Computed values

Sr13Ni2Zn4 [Immm] by r2SCAN meta-GGA => volume 40 Å^3/atom
orthorhombic TlAgHgTeSe [Pnma], nonmagnetic calculation by r2SCAN+rVV10 => volume 27 Å^3/atom
orthorhombic Sc₂ZnGa [Cmcm] by r2SCAN meta-GGA => volume 19 Å^3/atom
tetragonal MgAl₂Se₄ [I4̄] by DFT (PBE) => volume 26 Å^3/atom
rhombohedral CaUO₄ by DFT (PBE) => volume 13 Å^3/atom
Na3AuP2 [C2/c], no spin by DFT (PBE) => volume 24 Å^3/atom
tetragonal CaCu₂O₂ [I4₁/amd] by DFT (PBE) => volume 14 Å^3/atom
Eu2NiRh [Amm2] by r2SCAN meta-GGA => volume 24 Å^3/atom
hexagonal RuIr₂B₂ [P6̄m2] by r2SCAN meta-GGA => volume 11 Å^3/atom
monoclinic ThNbSe₂Br₆ [C2/m] by r2SCAN+D4 => volume 29 Å^3/atom
cubic Rb₂NaTlF₆ [Fm3̄m] by r2SCAN meta-GGA => volume 17 Å^3/atom
cubic PaRh₃B [Pm3̄m] by r2SCAN meta-GGA => volume 15 Å^3/atom